Pbcn-phase HfO$_2$ with La and W substituting 6.25% and 3.12% of the cations, respectively (relaxed lattice parameters and positions (zero stress), one Hf$_{29}$La$_2$WO$_{64}$ SQS, no configurational averaging) was studied in r2SCAN (remark: not checked against measurements), where its calculated energy gap (counting any defect levels) equals 3.37 eV. Within PBEsol, CaZnSn (P6$_3$/mmc, hexagonal) (geometry optimized at the r²SCAN level) is found to have a G/A (ballistic) across (0001) of 0.0535 ×10¹⁵ S/m², a G/A (ballistic) across (10$\bar{1}$0) of 0.115 ×10¹⁵ S/m², a G/A (ballistic) across (11$\bar{2}$0) of 0.118 ×10¹⁵ S/m² and a G/A (ballistic) across (10$\bar{1}$1) of 0.108 ×10¹⁵ S/m². Within CCSD(T)//ωB97X-D3(BJ), the reaction PCl$_3$(g) → PCl$_2$(g) + Cl(g) (remark: not checked against measurements) is found to have a BDE at 0 K of 3.22 eV. the aqueous half-reaction [Cu(C3H5NO2S)(H2O)3] + e⁻ ⇌ [Cu(C3H5NO2S)(H2O)]⁻ + 2 H2O (ligand, in any protonation state: L-cysteinate) was studied in r2SCAN-D4/SMD//B3LYP-D4 with 12 explicit outer waters (remark: the method's mean absolute error on like measurements is 0.30 V), where its E°_red (vs. SHE) equals -0.40 V. SiH$_4$ on the (0001) surface of ruthenium precovered with 7.9 oxygen atoms per nm² (periodic surface cell of 1.02 square nanometres) was studied in rev-vdW-DF2 (remark: this method missed its lab check on clean surfaces; it may split as it lands), where its ΔE$_{ads}$ (negative for stable adsorption) equals -1.83 eV. Within rev-vdW-DF2, atomic Cl adsorbed on Al/Ni-terminated NiAl(110) precovered with 7.5 AlCl per nm² (periodic surface cell of 0.94 square nanometres) (remark: this method missed its lab check on clean surfaces; the layer rearranges into a higher form than its reference, and a lower one may exist; an adsorbed state may be short-lived) is found to have a ΔE$_{ads}$ (negative for stable adsorption) of -2.10 eV and a ΔΔE_ads vs. clean surface (positive = weaker binding) of 1.23 eV. Within PBEsol, polar orthorhombic (Pca21) Hf0.5Zr0.5O2 with Al on 12.5% of the cation sites, Ce on 6.25% of the cation sites and compensating vacancies on 3.12% of the O sites (stress-free, one quasi-random Hf13Zr13Al4Ce2O62 cell) (remark: not checked against measurements) is found to have an average ion-clamped dielectric constant ε$_∞$ of 5.28. A C atom (bonded to 3 H and N; one of 8 alike) of intact adsorbed Sn(NMe2)4 on bare Rh(111) (coverage 1.01 per nm²) was studied in r2SCAN ΔSCF on r2SCAN+rVV10 geometries (remark: not checked against measurements; partly dissociated, with a bond stretched by over 18%; at best metastable, as a reacted form is lower; the hole is probably overscreened in this small cell; a charge-transfer final state, so the main line may lie higher), where its C 1s binding energy shift with respect to C bound to 3 H and one N in gas-phase TDMASn after adding the work function of the adsorbate-free surface equals -0.66 eV and its final-state (screening) part of the C 1s shift (relative to C bonded to 3 H and N in gaseous Sn(NMe2)4, after adding the adsorbate-free surface's work function) equals -1.60 eV. the aqueous-phase F⁻ attack that cleaves the Si–N bond of the SiN_x model cluster Si(NH$_2$)F$_2$-N(SiH$_3$)$_2$ (explicit solvation by 3 further H2O, 1 mol dm⁻³ etchant, associative mechanism as an alternative to the lowest route found) was studied in PBE0-D3(BJ)/SMD//B3LYP-D4 (remark: this method missed its lab check; ωB97M-V's Si-N barriers are far below those from measured etch rates), where its ΔG‡ at 25 °C (maximum rise in G from the reactants or any prior minimum) equals 65.0 kJ/mol. Within r2SCAN, Cu substituting for Si at the Σ5 (210)[001] symmetric tilt grain boundary in diamond-cubic Si (substituting for Si 3.0 Å from the boundary plane, charge 0, one solute atom per 0.99 nm²) (remark: not checked against measurements) is found to have a ΔE$_{seg}$ (bulk Si substitutional reference, negative = exothermic segregation) of -0.12 eV. Within DD-PBE0, an intact O$_2$ molecule in the interstitial space of amorphous In–Ga–Zn oxide (In/Ga/Zn = 4/1/1) (site by a void, relaxed structure for q = 0: triplet O$_2$, r(O–In) = 2.59 Å at one end, no O–metal bond at the other) (remark: a learned potential made the glass; not checked against measurements, and a related check on crystals missed; one site in one model) is found to have an effective U of the defect of 0.64 eV. CsCl-type RuAl(110) with an ordered adlayer of one H atom per primitive surface cell (primitive in-plane cell) was studied in r2SCAN + Boltzmann transport (remark: this method missed its lab check on pure metals; the layer's order was imposed; the layer has no moiré or disorder to scatter from), where its non-specularity 1 − p of electron scattering (0 if specular) equals 0.438, its surface-scattering contribution to the resistivity–thickness product per surface, thick-film limit, averaged over current directions equals 4.78 μΩ cm nm, its thickness-normalised excess resistivity Δρ·d for one surface of a thick film, current in the [001] direction equals 0.46 μΩ cm nm and its thickness-normalised excess resistivity Δρ·d for one surface of a thick film, current in the [1$\bar{1}$0] direction equals 9.09 μΩ cm nm. The reaction O-H* + SiHCl3 → O-SiHCl2* + HCl (first ligand exchange) on a-InGaZnO$_4$ at a surface coverage of 6.9 OH/nm² (computational cell spanning 1.16 nm^2) was studied in r2SCAN+rVV10 (remark: this method missed its lab check on barriers; a higher saddle may lie on the way; one patch of a glass that a learned potential made), where its E$_{TS}$ relative to the separated reactants equals -0.78 eV and its reverse barrier from the adsorbed products equals 0.40 eV. Within LDA, rutile TiO2 with 1 Al for Ti and 1 Sb for Ti in 16 formula units (lowest arrangement found, stress-free, space group Fmm2, the ideal rutile cell's axes a ≤ b, single domain at 0 K and fixed strain) (remark: the same calculation in r2SCAN+rVV10 missed its lab check; the cell is polar, so this may be a frozen ferroelectric's response; undoped rutile TiO2 comes out much too soft) is found to have a ΔD/(ε$_0$ ΔE) along c between E = ±1 MV/cm of 192, an induced dipole moment per unit volume at 1 MV/cm along +c or −c, whichever is dielectrically stiffer of 16.29 μC cm⁻², a stored energy per unit volume at 1 MV/cm applied along c in the stiffer sense of 7.42 J/cm³, a dielectric polarization induced by a c-axis bias of 1 MV/cm of the softer polarity of 17.59 μC cm⁻² and a stored energy density W at E = 1 MV/cm (E ∥ c, softer sense) of 8.22 J/cm³. a wurtzite AlN(0001) thin film sandwiched between MoSi$_2$(110) electrodes under short-circuit conditions (8 cation planes thick, tetragonal MoSi2 strained to fit the film, abrupt single-domain model, polarized from bottom to top, with one N moved from the film's outermost layer into the electrode at the bottom interface, one per 75 Å², neutral cell, planes counted from the interface that the polarization points away from) was studied in r2SCAN+rVV10 (remark: not checked against measurements; an electrode reconstructed), where its defect-induced Δ(E$_{band}$ − E$_F$) in cation plane 7 equals -0.02 eV and its defect-induced Δ(E$_{band}$ − E$_F$) in cation plane 8 equals 0.01 eV. Within HSE06 (partly with r2SCAN force constants) + T-matrix, the Ge$_{C}$ defect in 4H-carborundum (P6$_3$mc, hexagonal) (4H, C(h) site, q = +1, S = 1/2) (remark: not checked against measurements; the defect's scattering is probably a little low; a weak resonance can come from the cell's size; leaves out scattering by the defect's spin or reorientation; rough, as its electronic state depends on the k-points; the force constants are rough) is found to have a resonance frequency for phonon scattering of 4.5 THz.